At the RPBE ΔSCF on r2SCAN+rVV10 geometries level, a C atom (bonded to H and 2 C, and to O of the surface) of intact adsorbed benzene on Ir(111)-(2×2)-O (θ = 1/4, fcc sites) (θ = 0.98 nm⁻²) (remark: its lab check passed, but had no case like this; a bond of the surface opens) shows a core-level C 1s binding energy (from the Fermi level, calibrated to one measured line) of 285.42 eV.
At the HSE06 ΔSCF on r2SCAN+rVV10 geometries level, a C atom (in C5H5Ru; bonded to H, 2 C and Ru; one of 5 alike) of the adsorbed product of the step O-H* + RuCp2 → O-Ru(C5H5)* + CpH on silanol-terminated SiO2 (α-cristobalite, (101) face) with 4.9 single ≡Si–OH sites per nm² (θ = 0.61 nm⁻²) (remark: its lab check passed, but had no case like this; the product may have lower forms) shows a core-level C 1s binding energy (from the vacuum level of the adsorbate-free surface, calibrated to one measured line) of 290.74 eV.
According to PBEsol ΔSCF on r2SCAN+rVV10 geometries, a C atom (in C2H5; bonded to 3 H and C) of reacted AlEt3 (split into C4H10AlCl (with Cl from the slab, with no bond to the surface) and C2H5 (on Si)) on Si(100)-(2×1), with one Cl on each dimer atom (coverage 0.85 per nm²) (remark: its lab check passed, but had no case like this; other products may be lower) has a core-level C 1s binding energy (from the vacuum level of the adsorbate-free surface, calibrated to one measured line) of 289.44 eV.
At the PBEsol ΔSCF on r2SCAN+rVV10 geometries level, a C atom (in CH3; bonded to 3 H, and to Si of the surface) of reacted InMe3 (split into C2H6In (on Ge and O) and CH3 (on Si)) on dimerized (100) face of Si0.5Ge0.5, each dimer carrying OH on its silicon atom and H on its germanium atom, with the OH groups zigzagging from side to side along the row (θ = 0.82 nm⁻²) (remark: its lab check passed, but had no case like this; one random arrangement of the alloy; other products may be lower) shows a core-level C 1s binding energy (from the vacuum level of the adsorbate-free surface, calibrated to one measured line) of 288.31 eV.
According to HSE06 ΔSCF on r2SCAN+rVV10 geometries, a C atom (bonded to 3 F and C; C-F 1.33 to 1.39 Å, C-C 1.51 Å) of intact adsorbed hexafluoroacetylacetone (enol) on clean amorphous InGaZnO4 (θ = 0.86 nm⁻²) (remark: its lab check passed, but had no case like this; one small patch, and a learned potential made the glass; at best metastable, as a reacted form is lower; a bond of the surface opens) has a core-level C 1s binding energy (from the vacuum level of the adsorbate-free surface, calibrated to one measured line) of 298.53 eV.
According to HSE06 ΔSCF on r2SCAN+rVV10 geometries, a C atom (in C5HF6O2; bonded to O and 2 C; one of 2 alike) of reacted hexafluoroacetylacetone (enol) (split into C5HF6O2 (on Hf) and H (on O)) on surface-hydroxylated m-HfO2(-111) (2.3 OH_t and 2.3 OH_br per nm²) (θ = 0.76 nm⁻²) (remark: its lab check passed, but had no case like this; other products may be lower; less sure, as electrons probably drifted into a level that the hole pulls down) has a core-level C 1s binding energy (from the vacuum level of the adsorbate-free surface, calibrated to one measured line) of 293.13 eV.
According to r2SCAN ΔSCF on r2SCAN+rVV10 geometries, a C atom (bonded to 3 H and C) of intact adsorbed EtOH on clean Co(0001) (θ = 1.19 nm⁻²) (remark: the hole is probably overscreened in this small cell) has a core-level C 1s binding energy (from the Fermi level, calibrated to one measured line) of 284.98 eV.
At the PBEsol ΔSCF on r2SCAN+rVV10 geometries level, a C atom (in C3H10NSi; bonded to 3 H and Si, and to Ta of the surface) of reacted SiMe3(NHSiMe3) (split into C3H10NSi (on Ta) and C3H9Si (on Ta)) on bare cubic TaN(100), distorted (coverage 0.65 per nm²) (remark: its lab check passed, but had no case like this; the thin slab distorts; the surface is metastable, as it has a lower form; the slab is probably too thin, so it may be 0.4 eV off; other products may be lower) shows a core-level C 1s binding energy (from the Fermi level, calibrated to one measured line) of 284.77 eV.
According to r2SCAN ΔSCF on r2SCAN+rVV10 geometries, a C atom (in C9H24HfN3; bonded to 3 H and C; one of 3 alike) of the adsorbed product of the step Hf(NEtMe)4 → Hf(NEtMe)3* + NEtMe* on wurtzite (B4) ZnO with a bare (10-10) surface (θ = 0.75 nm⁻²) (remark: its lab check passed, but had no case like this; the product may have lower forms) has a core-level C 1s binding energy (from the vacuum level of the adsorbate-free surface, calibrated to one measured line) of 290.09 eV.
At the PBEsol ΔSCF on r2SCAN+rVV10 geometries level, a C atom (bonded to 2 H and 2 C; one of 2 alike) of intact adsorbed tricarbonyl(1,3-cyclohexadiene)ruthenium on clean Mo(110) (θ = 0.89 nm⁻²) (remark: its lab check passed, but had no case like this; a charge-transfer final state, so the main line may lie higher) shows a core-level C 1s binding energy (from the Fermi level, calibrated to one measured line) of 284.80 eV.
At the RPBE ΔSCF on r2SCAN+rVV10 geometries level, a C atom (in CO; bonded to O, and to Co of the surface) of reacted W(CO)6 (split into C5O5W (on Co and Si) and CO (on Co)) on Si-terminated bare CoSi2(111) surface (outermost trilayer Si-Co-Si) (θ = 0.91 nm⁻²) (remark: its lab check passed, but had no case like this; other products may be lower) shows a core-level C 1s binding energy (from the Fermi level, calibrated to one measured line) of 285.83 eV.
According to PBEsol ΔSCF on r2SCAN+rVV10 geometries, a C atom (bonded to 3 H and N; one of 2 alike) of intact adsorbed 1,3-dimethylimidazol-2-ylidene on TiN(100) (clean surface) (θ = 0.86 nm⁻²) (remark: its lab check passed, but had no case like this; the hole is probably overscreened in this small cell) has a core-level C 1s binding energy (from the Fermi level, calibrated to one measured line) of 287.46 eV.
At the r2SCAN ΔSCF on r2SCAN+rVV10 geometries level, a C atom (in C9H24NO3Si, which has no bond to the surface; bonded to 2 H, O and C; 3.9 Å above the adsorbate-free surface's top heavy atom) of reacted (3-aminopropyl)triethoxysilane (turned into C9H24NO3Si (with H from the slab, with no bond to the surface)) on Ru(0001) with one fcc-bound H atom per top-layer Ru atom (θ = 0.63 nm⁻²) (remark: its lab check passed, but had no case like this; other products may be lower; the hole is probably overscreened in this small cell) shows a core-level C 1s binding energy (from the Fermi level, calibrated to one measured line) of 286.71 eV.
According to HSE06 ΔSCF on r2SCAN+rVV10 geometries, a C atom (in C2H7AlN; bonded to 3 H and C) of the adsorbed product of the step N-AlEt2* + NH3 → N-AlEt(NH2)* + C2H6 (earlier: AlEt3 monomer binds at N-H and loses Et as C2H6) on AlN(10-10) with one NH2 adsorbed at each top-layer Al site and one H at each top-layer N site (θ = 1.08 nm⁻²) (remark: its lab check passed, but had no case like this; the product may have lower forms) has a core-level C 1s binding energy (from the vacuum level of the adsorbate-free surface, calibrated to one measured line) of 289.19 eV.
According to r2SCAN ΔSCF on r2SCAN+rVV10 geometries, a C atom (bonded to 3 H and C) of gaseous acetic acid (AcOH) (molecule in isolation) has a core-level C 1s binding energy (from the vacuum level, calibrated to one measured line) of 291.58 eV, a core-level C 1s binding-energy shift (relative to C bonded to 4 H in gaseous CH4) of 0.74 eV, an initial-state part of the C 1s shift (relative to C bonded to 4 H in gaseous CH4) of 1.05 eV and a final-state (screening) part of the C 1s shift (relative to C bonded to 4 H in gaseous CH4) of -0.31 eV.
According to RPBE ΔSCF on r2SCAN+rVV10 geometries, a C atom (bonded to 3 F, and to Rh of the surface) of intact adsorbed CF3 on clean Rh(111) (θ = 1.01 nm⁻²) (remark: its lab check passed, but had no case like this) has a core-level C 1s binding energy (from the Fermi level, calibrated to one measured line) of 289.08 eV.
At the RPBE ΔSCF on r2SCAN+rVV10 geometries level, a C atom (bonded to 2 H and 2 C) of gaseous cyclopentadiene (CpH) (molecule in isolation) shows a core-level C 1s binding energy (from the vacuum level, calibrated to one measured line) of 290.90 eV and a core-level C 1s binding-energy shift (relative to C bonded to 4 H in gaseous CH4) of 0.06 eV.
At the RPBE ΔSCF on r2SCAN+rVV10 geometries level, a C atom (bonded to 3 H and C; one of 2 alike) of gaseous diethyl sulfide (Et2S) (molecule in isolation) shows a core-level C 1s binding energy (from the vacuum level, calibrated to one measured line) of 290.63 eV and a core-level C 1s binding-energy shift (relative to C bonded to 4 H in gaseous CH4) of -0.21 eV.
According to RPBE ΔSCF on r2SCAN+rVV10 geometries, a C atom (in C2H6Al; bonded to 3 H and Al) of reacted AlMe3 (split into C2H6Al (on Ni and Si) and CH3 (on Si)) on bare, unpassivated NiSi(010) (space group No. 62, Pnma setting, b shortest) (θ = 0.89 nm⁻²) (remark: its lab check passed, but had no case like this; the thin slab distorts; the surface is metastable, as it has a lower form; other products may be lower) has a core-level C 1s binding energy (from the Fermi level, calibrated to one measured line) of 283.36 eV.
At the HSE06 ΔSCF on r2SCAN+rVV10 geometries level, a C atom (in CHF2; bonded to H and 2 F, and to O of the surface) of reacted CF2 (turned into CH2F2O (with H2O from the slab, with no bond to the surface)) on amorphous Al2O3 with 7.2 OH per nm² (coverage 0.90 per nm²) (remark: its lab check passed, but had no case like this; one small patch, and a learned potential made the glass; the surface is metastable, as it has a lower form; other products may be lower) shows a core-level C 1s binding energy (from the vacuum level of the adsorbate-free surface, calibrated to one measured line) of 297.65 eV.
At the r2SCAN ΔSCF on r2SCAN+rVV10 geometries level, a C atom (bonded to 3 H and C, and to W of the surface; one of 2 alike) of intact adsorbed acetylacetone (enol) on bare W(110) (coverage 0.88 per nm²) (remark: its lab check passed, but had no case like this) shows a core-level C 1s binding energy (from the Fermi level, calibrated to one measured line) of 284.97 eV.
At the HSE06 ΔSCF on r2SCAN+rVV10 geometries level, a C atom (bonded to 3 H and C; one of 3 alike) of gaseous triethylgallium (GaEt3) (molecule in isolation) (remark: its lab check passed, but lacked some of these elements) shows a core-level C 1s binding energy (from the vacuum level, calibrated to one measured line) of 290.33 eV and a core-level C 1s binding-energy shift (relative to C bonded to 4 H in gaseous CH4) of -0.51 eV.
At the HSE06 ΔSCF on r2SCAN+rVV10 geometries level, a C atom (bonded to 2 H, N and C; one of 2 alike) of gaseous tetramethylethylenediamine (tmeda) (molecule in isolation) shows a core-level C 1s binding energy (from the vacuum level, calibrated to one measured line) of 291.01 eV and a core-level C 1s binding-energy shift (relative to C bonded to 4 H in gaseous CH4) of 0.17 eV.